Computed values

crystal	symmetry	case	functional	mean relative phonon linewidth at 300 K (BTE, r2SCAN+U, one element's mass changed) [%]	relative coherence contribution to the lattice thermal conductivity at 300 K (BTE, r2SCAN+U, mass of one element modified) [%]	proportion of heat-carrying phonon scattering caused by 4-phonon interactions at 300 K (Peierls-Boltzmann equation, r2SCAN with a Hubbard U correction, one element assigned a different mass) [%]	mean free path Λ_50 at which the normalised cumulative κ_lat reaches 0.5 (r²SCAN+U BTE, one element's mass modified, T = 300 K) [nm]
ZnNiO2 (zinc nickel oxide)	P4/mmm	temperature: 300, grain: 20, mass of: Zn, mass: 58.7	Boltzmann equation in r2SCAN+U, with Zn's mass set to 58.7	3.04	1.86	12.0	186.2
ZnCoCr4O8 (zinc cobalt chromium oxide)	F-43m	temperature: 300, mass of: Cr, mass: 27.0	Boltzmann equation in r2SCAN+U, with Cr's mass set to 27	0.60	2.00	4.0	190.4
CdV2O4	I41/a	temperature: 300, mass of: Cd, mass: 24.3	Boltzmann equation in r2SCAN+U, with Cd's mass set to 24.3	1.31	2.83	3.8	62.0
Ba2FeWO6 (barium iron tungsten oxide)	I4/mmm	temperature: 300, mass of: Ba, mass: 226.0	Boltzmann equation in r2SCAN+U, with Ba's mass set to 226	2.22	6.42	5.6	18.7
RbCrV3O8 (rubidium chromium vanadium oxide)	Cm	temperature: 300, mass of: Cr, mass: 114.8	Boltzmann equation in r2SCAN+U, with Cr's mass set to 114.8	2.47	5.68	7.5	32.7
Ag4NiMnAl2O8	P2/m	temperature: 300, mass of: Al, mass: 58.9	Boltzmann equation in r2SCAN+U, with Al's mass set to 58.9	1.01	1.66	14.2	47.2
CuO (copper oxide)	P42/mmc	temperature: 300, mass of: O, mass: 63.5	Boltzmann equation in r2SCAN+U, with O's mass set to 63.5	0.78	0.79	8.9	58.8
VO (vanadium oxide)	Pmmn	temperature: 300, mass of: V, mass: 24.3	Boltzmann equation in r2SCAN+U, with V's mass set to 24.3	0.34	0.16	10.5	49.4
MgNiO2 (magnesium nickel oxide)	P4/mmm	temperature: 300, grain: 20, mass of: Mg, mass: 58.7	Boltzmann equation in r2SCAN+U, with Mg's mass set to 58.7	1.44	0.61	6.5	258.5
ordered W0.5Mo0.5O2	Cmmm	temperature: 300, mass of: W, mass: 96.0	Boltzmann equation in r2SCAN+U, with W's mass set to 96	0.93	0.61	3.2	67.1
Mg2FeF6 (magnesium iron fluoride)	P42/mnm	temperature: 300, mass of: Mg, mass: 58.7	Boltzmann equation in r2SCAN+U, with Mg's mass set to 58.7	1.78	6.78	7.7	21.0
CuPtO2 (copper platinum oxide)	Pmna	temperature: 300, mass of: Pt, mass: 106.4	Boltzmann equation in r2SCAN+U, with Pt's mass set to 106.4	0.58	0.26	13.6	161.4
Ni2SiO4	Fd-3m	temperature: 300, mass of: Ni, mass: 42.8	Boltzmann equation in r2SCAN+U, with Ni's mass set to 42.8	0.90	2.00	3.0	72.4
FeAl3O6	R3	temperature: 300, grain: 20, mass of: Fe, mass: 27.0	Boltzmann equation in r2SCAN+U, with Fe's mass set to 27	0.93	2.30	3.1	49.7
Cr2TiV2O10	P21/c	temperature: 300, mass of: Cr, mass: 27.0	Boltzmann equation in r2SCAN+U, with Cr's mass set to 27	0.95	5.23	2.8	67.0
InMo(BO3)2	R-3	temperature: 300, mass of: In, mass: 96.0	Boltzmann equation in r2SCAN+U, with In's mass set to 96	0.79	1.08	3.7	72.2